First-principles data

At the PW6B95-D3(BJ)//ωB97X-D3(BJ) level, the gas-phase oxygen transfer TaHCp2 + N2O → TaH(O)Cp2 + N2 (remark: the same calculation in ωB97M-V missed its lab check on activation energies; strong spin-orbit coupling is left out; a far lower saddle may exist) shows an activation enthalpy at 298 K (from separated reactants, triplet path) of 28.2 kJ/mol.